## scheelite-type SrMoO4 in #88, As_Mo, 1 out of 4
optB88-vdW results
remark: doubtful: it includes the strain energy of another functional's geometry
ΔE_sub: 6.33 eV